Calculated properties

Crystal, Space group, Case, Functional, Remark, Result
baddeleyite-type HfO2, -, "substitutional Tc on the Hf site, total magnetic moment 1 μB for q = -2 and 0 μB for q = -3", DD-r²SCAN + one-dimensional multiphonon theory with HSE06 coupling, "one charge is never the lowest (negative U); a lower electronic state was found; the carrier changes its orbital on the way; one vibration describes it poorly; such values missed their lab check badly, and real capture can be far faster", direct multiphonon capture cross-section at 300 K (electron capture at charge -2) 3.3e-21 cm²
beta-Ga2O3, -, "substitutional Tc on the Ga site, at the Ga site with 6 O neighbors (average distance 2.00 Å), spin moment 2 μB in the +2 charge state and 3 μB in the +1 charge state", HISS + one-dimensional multiphonon theory with HSE06 coupling, "the carrier changes its orbital on the way; the host also self-traps holes; from an extrapolated curve; the repulsion is overstated; such values missed their lab check badly, and real capture can be far faster", direct multiphonon capture cross-section at 300 K (hole capture at charge +1) 1.7e-20 cm²
4H-SiC, -, "substitutional Be on the C site, C(k) site, total magnetization 1 μ_B (q = +3) and 0 μ_B (q = +2)", HISS + one-dimensional multiphonon theory with HSE06 coupling, "it has rearranged away from the named sites; a lower electronic state was found; the repulsion is overstated; such values missed their lab check badly, and real capture can be far faster", direct multiphonon capture cross-section at 300 K (hole capture at charge +2) 8.3e-20 cm²
α-quartz SiO2, -, "F at an interstitial site adjacent to H at an interstitial site, net spin moment: 1 μB for charge +1, 0 μB for charge 0, metastable defect configuration for charge 0", HSE06 + one-dimensional multiphonon theory, "from an extrapolated curve; such values missed their lab check badly, and real capture can be far faster", direct multiphonon capture cross-section at 300 K (hole capture at charge 0) 9.9e-18 cm²; direct multiphonon capture cross-section at 150 K (hole capture at charge 0) 2.3e-18 cm²; direct multiphonon capture cross-section at 450 K (hole capture at charge 0) 3.1e-17 cm²; direct multiphonon capture coefficient at 300 K (hole capture at charge 0) 5.6e-11 cm³/s; activation energy of the capture cross-section near 300 K (hole capture at charge 0) 0.07 eV
c-Si, -, "substitutional Se adjacent to a Si vacancy, total magnetic moment 1 μB for q = +1 and 2 μB for q = 0", DD-r²SCAN + one-dimensional multiphonon theory with HSE06 coupling, "the spin is unsure; the carrier changes its orbital on the way; from an extrapolated curve; other routes probably dominate; such values missed their lab check badly, and real capture can be far faster", direct multiphonon capture cross-section at 300 K (electron capture at charge +1) 6.4e-18 cm²
diamond-cubic Ge, Fd-3m, "vacancy of Ge, net spin 2 μB at charge -2 and 1 μB at charge -3", r²SCAN + one-dimensional multiphonon theory with HSE06 coupling, "the spin is unsure; one charge would lose its carrier to a band; the carrier changes its orbital on the way; depends on the cell's size; other routes probably dominate; such values missed their lab check badly, and real capture can be far faster", direct multiphonon capture cross-section at 300 K (electron capture at charge -2) 1.1e-19 cm²
InGaZnO4, No. 10, "substitutional Se on the O site, cation-ordered model, O sublattice site surrounded by 2 Ga + 2 Zn at 2.03 Å on average, spin moment 1 μB at charge +3 and 0 μB at charge +2, higher-energy local minimum at charge +3", DD-r²SCAN + one-dimensional multiphonon theory with HSE06 coupling, "one charge is never the lowest (negative U); the carrier changes its orbital on the way; from an extrapolated curve; other routes probably dominate; such values missed their lab check badly, and real capture can be far faster", direct multiphonon capture cross-section at 300 K (electron capture at charge +3) 1.4e-24 cm²
wurtzite ZnO, -, "substitutional Mn on the Zn site, total magnetic moment 3 μB for q = +2 and 4 μB for q = +1", DD-r²SCAN + one-dimensional multiphonon theory with HSE06 coupling, "the carrier changes its orbital on the way; such values missed their lab check badly, and real capture can be far faster", direct multiphonon capture cross-section at 300 K (hole capture at charge +1) 5.5e-19 cm²